trigonal calcium gallium selenide Ca2Ga2Se5 [#164] was studied in PET-MAD-S 1.6+D3(BJ) (machine-learned potential), where its bulk modulus equals 37 GPa.

trigonal In2SiSTe2 [#156] was studied in GGA-PBEsol (remark: doubtful: it relaxed to a cell whose proportions differ from the given one's by over 8%), where its bulk modulus equals 45 GPa.

SbB3P2As2 [P3m1] was studied in GFN1-xTB (tight binding), where its bulk modulus equals 133 GPa.

Ba2Sn3PbO6 [P1] was studied in MACE-MPA-0 (machine-learned potential), where its bulk modulus equals 28 GPa.

Within MACE-MPA-0 (machine-learned potential), cubic Mo-Co-Cu compound Mo6CoCu [#200] is found to have a bulk modulus of 263 GPa.

orthorhombic strontium magnesium sulfide SrMg3S4 [#65] was studied in GGA-PBEsol, where its bulk modulus equals 70 GPa.

tetragonal thallium bismuth antimonide Tl4BiSb3 [#139] was studied in rVV10, where its bulk modulus equals 37 GPa.

Within GGA-PBEsol, orthorhombic La2Pt2O3N [#69] is found to have a bulk modulus of 161 GPa.

Within GGA-PBEsol, RbAuH2I4 [I222] is found to have a bulk modulus of 11 GPa.

Within vdW-DF3-opt2, monoclinic AsSeBr [#11] is found to have a bulk modulus of 24 GPa.

Within vdW-DF2, tetragonal ordered In0.5Ga0.5Ni [#123] is found to have a bulk modulus of 86 GPa.

Within MACE-MPA-0 (machine-learned potential), TaNi2Ag [P4/mmm] is found to have a bulk modulus of 124 GPa.

Within SevenNet-0 (machine-learned potential), cubic Rh-Al compound RhAl3 [#223] is found to have a bulk modulus of 137 GPa.

KBiF4 [P4/mmm] was studied in SevenNet-l3i5 (machine-learned potential), where its bulk modulus equals 53 GPa.

Within GGA-PBEsol, monoclinic copper zinc lead oxide Cu2ZnPbO4 [#12] is found to have a bulk modulus of 114 GPa.

hexagonal niobium cadmium carbide Nb2CdC [#194] was studied in GGA-PBEsol, where its bulk modulus equals 163 GPa.

tetragonal Ba-Mg-Ag-Zn compound BaMg2AgZn [#107] was studied in GGA-PBEsol, where its bulk modulus equals 38 GPa.

Within GGA-PBEsol, tetragonal francium calcium chloride Fr2CaCl4 [#139] is found to have a bulk modulus of 20 GPa.

rhombohedral CsBiSTe [#160] was studied in PET-OMat-S+D3(BJ) (machine-learned potential), where its bulk modulus equals 32 GPa.

Within GGA-PBEsol, hexagonal Ba-Au compound BaAu [#194] is found to have a bulk modulus of 40 GPa.

Within LDA, CuSiP2 [P-4m2] is found to have a bulk modulus of 110 GPa.

HfZr4TiN6 [P4mm] was studied in GGA-PBEsol, where its bulk modulus equals 272 GPa.

Within rev-vdW-DF2, hexagonal calcium palladium telluride CaPdTe [#187] is found to have a bulk modulus of 61 GPa.

tetragonal Co-Ni-Ag compound CoNiAg4 [#123] was studied in EAM (force field), where its bulk modulus equals 121 GPa.